crystal  space group  case  functional  remark  lower vibrational energy ħω of Br perpendicular to the migration path (host atoms fixed) [meV]  vibrational quantum of Br for the higher of two modes orthogonal to the reaction coordinate (rigid host) [meV]
TiAl  P4/mmm  Br migration by the interstitial mechanism, at the highest saddle for diffusion in three dimensions, Br next to 3 Al and 3 Ti, host Al/Ti displaced off the lattice sites  r²SCAN  run without spin, though r2SCAN would give the crystal moments  20  39